Calculated properties

Within ωB97M-V/SMD//B3LYP-D4, water attack on cluster-modeled InN (In(OH)₂(H₂O)-NHIn(OH)₂(H₂O)) with In-N bond rupture in aqueous solution (3 further explicit waters, in pure water, hydrolysis) (remark: this method missed its lab check; includes the metal's uptake of water; the metal may hold too few waters; forms with a further bridge, which can be much lower, were left out) is found to have an electronic energy of the transition state relative to the separated reactants (In-N breaks and H transfer) of -40.5 kJ/mol and an electronic energy of the product complex relative to the separated reactants of -108.2 kJ/mol.
the aqueous oxidation of the Si-Si bond of SiH3-SiH3 (a cluster model of silicon) by H2O2 with H3O⁺ (3 further explicit waters, etchant at 1 mol/L, its parts already together, one-step oxidation) was studied in ωB97M-V/SMD//B3LYP-D4 (remark: this method missed its lab check), where its electronic energy of the transition state relative to the separated reactants (2 Si-O bonds form, Si-Si breaks, O-O breaks and 2 H transfers) equals 83.2 kJ/mol.